Computed values

Cu<sub>2</sub>CaP<sub>2</sub> [I4/mmm]; r2SCAN; lowest zone-centre optic mode frequency (negative when imaginary) -65.36 1/cm
Ga<sub>4</sub>In<sub>3</sub>N<sub>7</sub> [R3m]; PET-OMAD-S (machine-learned potential); lowest zone-centre optic mode frequency (negative when imaginary) 44.19 1/cm
ordered W<sub>0.5</sub>Mo<sub>0.5</sub>Se<sub>2</sub>, isolated sheet, in-plane strain: +4%, biaxial; MACE-MPA-0 (machine-learned potential); lowest zone-centre optic mode frequency (negative when imaginary) 86.01 1/cm
Ge<sub>3</sub>HfSn<sub>2</sub>S<sub>9</sub> [Cmmm]; PET-OMat-S (machine-learned potential); lowest zone-centre optic mode frequency (negative when imaginary) -215.1 1/cm
cuprite-type argentous oxide; PBE; lowest zone-centre optic mode frequency (negative when imaginary) 44.74 1/cm
CrTiC<sub>2</sub> [P4/mmm]; LDA (remark: not the ground state; doubtful); lowest zone-centre optic mode frequency (negative when imaginary) 253.1 1/cm
w-BN [P63mc]; non-SCC DFTB (tight binding); lowest zone-centre optic mode frequency (negative when imaginary) 461.6 1/cm
TaWC [P3m1]; PET-OMAD-S (machine-learned potential); lowest zone-centre optic mode frequency (negative when imaginary) 112.6 1/cm